First-principles data

Compound; System; Method; Remark; Result
amorphous SiO2 with 4.1 OH per nm²; band of the O-H stretch of OH bonded to Si (2 modes per cell) at the reacting site before the step O-H* + SiMe3(NC4H8) → O-SiMe2(NC4H8)* + CH4, 1.5 nm² cell; r2SCAN+rVV10; "such values missed their lab check in r2SCAN+rVV10; one small patch, and a learned potential made the glass"; "lower end of the band's harmonic frequency range 3844 cm-1; harmonic frequency ω of the band's highest-frequency mode 3851 cm-1; band position in the harmonic approximation with the electric vector perpendicular to the surface 3850 cm-1; ν̃_harm for in-plane polarised light 3845 cm-1"
Si0.5Ge0.5(100), with OH on each dimer's Si and H on its Ge, on alternate sides of the row; "band of the Si-O stretch of OH bonded to Si (mixed with the bend of OH bonded to Si; motion of the slab's own bonds; the lower in wavenumber of 2 such; 2 modes per cell) at the reacting site before the step O-H* + Hf(NMe2)4 → O-Hf(NMe2)3* + HNMe2, 1.2 nm² cell"; r2SCAN+rVV10; one random arrangement of the alloy; "lower end of the band's harmonic frequency range 796 cm-1; harmonic frequency ω of the band's highest-frequency mode 810 cm-1; band position in the harmonic approximation with the electric vector perpendicular to the surface 809 cm-1; ν̃_harm for in-plane polarised light 801 cm-1"
amorphous InGaZnO4 with 6.9 OH per nm²; "band of the bend of OH bonded to Ga and W (the highest in wavenumber of 3 such; 2 modes per cell) at the reacting site after the step O-WF5* + H2O → O-WF4(OH)* + HF (earlier: WF6 binds at O-H and loses F as HF), 1.2 nm² cell"; r2SCAN+rVV10; "such values missed their lab check in r2SCAN+rVV10; one small patch, and a learned potential made the glass; the product may have lower forms"; "lower end of the band's harmonic frequency range 930 cm-1; harmonic frequency ω of the band's highest-frequency mode 959 cm-1"
AlN(10-10) surface with each top-layer Al capped by one NH2 and each top-layer N by one H; band of the antisymmetric N-H stretch of NH2 bonded to Hf (2 modes per cell) at the reacting site before the step N-H* + N-Hf(NH2)3* → (N)2Hf(NH2)2* + NH3 (earlier: HfCl4 binds at N-H and loses Cl as HCl, then NH3 replaces the grafted group's Cl with NH2, releasing HCl (three times)), cell area 0.9 nm²; r2SCAN+rVV10; -; "lower end of the band's harmonic frequency range 3567 cm-1; harmonic frequency ω of the band's highest-frequency mode 3577 cm-1"
β-Si3N4(0001) functionalized with NH2 at 6.0/nm² and NH at 6.0/nm²; band of the rock of NH2 bonded to Si (3 modes per cell) at the reacting site before the step N-H* + Mo(NtBu)2(NMe2)2 → N-Mo(NtBu)2(NMe2)* + HNMe2, cell area 1.5 nm²; r2SCAN+rVV10; such values missed their lab check in r2SCAN+rVV10; "lower end of the band's harmonic frequency range 874 cm-1; harmonic frequency ω of the band's highest-frequency mode 909 cm-1"
bare GaN(10-10) surface; "band of the rock of CH3 bonded to N (mixed with the antisymmetric deformation of CH3 bonded to N; the highest in wavenumber of 3 such; 4 modes per cell) at the reacting site after the step Hf(NMe2)4 → Hf(NMe2)3* + NMe2*, cell area 1.0 nm²"; r2SCAN+rVV10; the product may have lower forms; "lower end of the band's harmonic frequency range 1229 cm-1; harmonic frequency ω of the band's highest-frequency mode 1272 cm-1; band position in the harmonic approximation with the electric vector perpendicular to the surface 1267 cm-1; ν̃_harm for in-plane polarised light 1243 cm-1"